Simulation summary

strontium orthogermanate (Fddd), Cl substituting for O (Cl_O) / HSE06 / charge-state transition level (+1/-1) referenced to the VBM: 4.14 eV / charge-state transition level (+1/-1) under the CBM: 1.09 eV